r2SCAN meta-GGA gives langbeinite-type Cs2Mg2Mo3O12 a magnetic moment of 0.00 μB per atom. r²SCAN+rVV10 gives ZrSeS (space group #12) a ΔHf of -1.62 eV/atom. r²SCAN (on a learned potential's structures, which DFT didn't relax again where its forces were small, with any size correction from that potential's own relaxations) predicts that CaSc2S4 (space group #227) (ion: Ca, by: vacancy, directions: 3) has a calcium vacancy migration energy for three-dimensional diffusion of 0.95 eV. r2SCAN meta-GGA predicts that As2O3 (space group Pna21) has a clamped-ion permittivity ε∞ computed with the r2SCAN functional of 3.54. r²SCAN+rVV10 gives Na2PbZnO4 (space group P2/m) a magnetic moment of 0.00 μB per atom. r2SCAN meta-GGA gives CaCu2 (space group #74) a density ρ of 5.09 g cm⁻³, a ΔE vs. competing phases of 21 meV per atom, an energy of cohesion of 3.38 eV/atom and a N(EF) of 0.36 per eV per atom. r2SCAN meta-GGA gives Ho5Ir3 (space group #193) a mean atomic volume of 22.6 Å³ per atom. r²SCAN+rVV10 gives the (0001) surface plane of TlGaO2 (space group #155) an ionisation potential from a semi-local functional of 5.66 eV and an electron affinity (semilocal DFT) of 2.85 eV. r²SCAN+rVV10 predicts that BaCd (space group Pm-3m) has a mean atomic volume of 37.0 Å³ per atom. r2SCAN meta-GGA gives PrWN3 (space group #161) a ΔHf of -1.15 eV/atom. band alignment in G0W0 (on r²SCAN's bands) predicts that the (110) surface plane of GaTi4VO12 (space group #35) has a G₀W₀ ionisation potential (IP) of 8.40 eV and an EA (G0W0, most stable surface) of 6.06 eV. PBEsol predicts that Al2O3: the α-Al2O3(0001) surface with 2 F, 2 O and 2 H added, structure 7d326b has an energy referenced to the starting point of -0.87 eV. r2SCAN meta-GGA gives the H_i defect in MgCu4Al8 (space group #139) an interstitial hydrogen binding energy of -0.63 eV, a ΔV on adding one H atom of 2.4 Å3 and a change in the cell's net magnetic moment due to a single hydrogen interstitial of 0.00 μB. r²SCAN (on a learned potential's structures, which DFT didn't relax again where its forces were small, with any size correction from that potential's own relaxations) predicts that benitoite-type BaTiSi3O9 has a Cu interstitial migration energy Em of 1.24 eV. PET-MAD predicts that the (102) surface of LiThSnSb (space group P4/nmm) has a transition-state energy for NH3 dissociation (MLIP energies and geometries) of -0.54 eV, a non-dissociative NH3 adsorption energy for structures optimised and evaluated with a machine-learning interatomic potential of -1.07 eV and a NH3 dissociation final-state energy EFS (adjacent fragments, ML potential energies and geometries) of -2.10 eV. r2SCAN meta-GGA gives LiPdH (space group #123) a ΔHf of -0.42 eV/atom.